## H interstitial near the amorphous Al2O3/amorphous SiO2 interface, 2.1 Å deep in the amorphous Al2O3 measured from interface #1, number of bonds: 1 to O for charge +1 e, 2 to Al for charge -1 e
r2SCAN meta-GGA results
remark: one site in one model; shallow levels aren't counted; its depth differs with its charge
stable charge with the Fermi level at the VBM of amorphous Al2O3: 1 e
stable charge with the Fermi level at the CBM of amorphous Al2O3: -1 e